{"compound": "pristine Ti(0001)", "system": "C atom (bonded to 6 Ti of the surface) of reacted Mo(CO)6 (split into C4MoO4 (on Ti), C (on Ti), O (on Ti) and CO (on Ti)), at a coverage of 0.84/nm²", "method": "r2SCAN+rVV10", "remark": "other products may be lower", "min. C-Ti bond length (to surface) [Å]": 2.03, "longest C–Ti(surf) bond length [Å]": 2.14, "height z (z = 0 at the top heavy atom of the adsorbate-free surface) [Å]": -1.2}
{"compound": "clean Si(100) surface with the p(2×2) buckled-dimer reconstruction", "system": "one impact of a neutral 25 eV Ne atom, normally incident on a substrate at 0 K, aimed 0.1 Å off the outermost silicon atom, along a line 0.10 Å from top-layer silicon and 1.82 Å from silicon 1.4 Å beneath the top, when the projectile experiences its largest force", "method": "PBEsol on r2SCAN geometries", "remark": "not checked against measurements; one trajectory, not a mean", "system potential energy measured from that of the unperturbed target and the free projectile [eV]": 13.79}
{"compound": "In vacancy near the interface of In₀.₅Ga₀.₅As strained in-plane to the InP(001) lattice", "system": "depth 6.7 Å in InP from interface 1, 4 P nearest neighbours", "method": "DFT (r2SCAN)", "remark": "one site in one model; shallow levels aren't counted; the defect moves or rebonds away from this site", "q (E_VBM ≤ E_F ≤ E_CBM, In₀.₅Ga₀.₅As) [e]": 1}
{"compound": "the reaction SiBr2I2* → SiBr2I* + I* on Si-terminated ZrSi2(021) (axes c < a < b)", "method": "RPBE//rev-vdW-DF2", "saddle-point energy with respect to the gaseous reactant [eV]": 0.17}
{"compound": "SiH3CH3 adsorbed on Co/Si-terminated CoSi2(110)", "method": "r2SCAN+rVV10//rev-vdW-DF2", "remark": "the same calculation in rev-vdW-DF2 missed its lab check; some starts fell apart, so it may be short-lived", "energy of adsorption (negative = exothermic) [eV]": -0.36, "formation energy referenced to gas-phase CH₄, SiH₄ and H₂ [eV]": -0.10}
{"compound": "extra nickel atom in sp² amorphous BN", "system": "in the +2 charge state, mean over the most stable site of each cell", "method": "DFT (r2SCAN)", "remark": "this method missed its lab check; the glass is a bond-switching model", "nearest-neighbor distance of Ni [Å]": 1.95}
{"compound": "bare monoclinic HfO2(-111)", "system": "C atom (bonded to 2 C and F; one of 2 alike) of intact adsorbed hexafluorobutadiene, coverage 0.76 per nm²", "method": "HSE06 ΔSCF on r2SCAN+rVV10 geometries", "remark": "not checked against measurements; at best metastable, as a reacted form is lower", "ΔBE(C 1s) vs. gas-phase C₄F₆ C bonded to 2 C and F [eV]": -1.84}
{"compound": "amorphous In-Ga-Zn-O (In:Ga:Zn = 4:2:3)", "system": "O atom (neighbours Ga at 1.94 Å (which has 3 O), Zn at 2.03 Å (4 O), In at 2.19 Å (5 O), In at 2.25 Å (6 O); 3.37 Å from the defect) at an O vacancy holding one H (charge -1; as H on metal; the missing O was bonded to 1 In, 1 Ga and 2 Zn; nearest metals Zn at 1.6 Å, Ga at 1.7 Å, Zn at 2.0 Å, In at 2.6 Å and Zn at 3.2 Å)", "method": "DFT (r2SCAN)", "remark": "such values missed their lab check; a learned potential made the glass; it may ionize in a larger cell; metals trap two of the electrons, and in HSE06 such forms are almost never as stable as charge +1; the sign means little, as η is near 1", "¹⁷O quadrupole coupling C_Q (eQV_zz/h) [MHz]": 1.95, "η (EFG)": 0.96}
{"compound": "Al-site Zn at the [11̄0] symmetric tilt Σ3 (111) grain boundary in CsCl-type IrAl", "system": "solute coverage of one atom per 0.62 nm²", "method": "RPBE", "remark": "not checked against measurements", "segregation energy at the most stable site, relative to a substitutional site in bulk IrAl (negative = favorable segregation) [eV]": 0.14}
{"compound": "the reaction CH3OH* → CH3* + OH* on Ru(10-15) precovered with 2.4 Me-amd per nm²", "system": "1.69 nm² cell, Me-amd: N,N'-dimethylacetamidinate", "method": "harmonic transition-state theory on rev-vdW-DF2", "remark": "this method missed its lab check on clean surfaces' barriers", "base-10 logarithm of the forward reaction rate constant in s⁻¹ at 200 °C": -1.0, "base-10 logarithm of the forward reaction rate constant in s⁻¹ at 300 °C": 1.6, "base-10 logarithm of the forward reaction rate constant in s⁻¹ at 400 °C": 3.4, "common logarithm of the rate constant of the back reaction in s⁻¹ per site, at 300 °C and unit coverages": -7.0, "log10 γ (reaction probability per gas-phase collision with the surface, no blocking by the layer, 300 °C)": -9.4}
{"compound": "reaction MoH2(EtCp)2* → MoH2(EtCp)* + (EtCp)* on Mo(110)", "method": "RPBE//rev-vdW-DF2", "remark": "an adsorbate's ring lies on the surface, and has nearly left its metal; it probably has a faster way to split", "forward activation barrier from the adsorbed reactant [eV]": 0.42}
{"compound": "the transition state of the gas-phase protolysis Ta(CH3)Cl2I2 + HI → TaCl2I3 + CH4", "system": "singlet path", "method": "ωB97X-D3(BJ)", "breaking tantalum–carbon bond distance [Å]": 2.23, "Ta–C Mayer BO (bond being broken)": 0.94, "breaking hydrogen–iodine bond distance [Å]": 1.67, "H–I Mayer BO (bond being broken)": 0.76, "distance between the Ta and I atoms of the bond being made [Å]": 3.21, "forming-bond Ta-I Mayer BO": 0.38}